{"formula": "RhZnAl4", "sg": "I41/amd", "xc": "DFT (r2SCAN)", "volume [Å³ per atom]": 17.0}
{"formula": "BaB4O6F2", "sg": "P21/c", "xc": "DFT (r2SCAN)", "volume [Å³ per atom]": 11.2}
{"formula": "cubic Co28Al", "sg": "I-43m", "xc": "DFT (r2SCAN)", "volume [Å³ per atom]": 10.9}
{"formula": "HfPd2Zn2", "sg": "C2/c", "xc": "DFT (r2SCAN)", "volume [Å³ per atom]": 15.5}